1. Si in Fd$\bar{3}$m, O interstitial at the (111) coherent twin boundary, 0 charge state, referenced to its preferred site in the bulk: HSE06 on r2SCAN geometries (VASP) (remark: not checked against measurements) site energy at 0.0 Å from the fault center with 2 Si neighbors -0.017 eV
2. amorphous InGaZnO_x (In/Ga/Zn molar ratio 3/1/1), mean spectrum of 8 random O atoms, defect-free, melt-quenched sample 2, broadened by 1 eV, energy scale aligned to the experimental peak of ZnO: r2SCAN with half a core hole (remark: such values missed their lab check; a learned potential made the glass) onset energy of the oxygen K-edge NEXAFS spectrum at the 0.25 Mb level 531.40 eV, O K-edge XAS intensity-weighted average energy (IWAE, 528–548 eV) 538.50 eV, position of the 1st of 2 absorption peaks at the O K edge 533.5 eV, O K-edge photoabsorption peak location (no. 2 of 2) 538.7 eV
3. gaseous NbCl4(NEt2): PBE0-D3(BJ) electric dipole moment 5.43 D, HOMO energy level -7.92 eV, calculated HOMO-LUMO energy gap 4.46 eV, E$_{ZPVE}$ 380.2 kJ mol⁻¹, standard molar entropy at 298 K 515 J/(mol K), ω of the strongest IR band (harmonic) 376 cm^-1
4. MoP in P-6m2, free-standing 0.76 nm diameter [0001] nanowire, 10 atoms per repeat, as Mo5P5: PBEsol on rescaled r2SCAN geometries (remark: this method missed its lab check on elements' work functions) work function 4.33 eV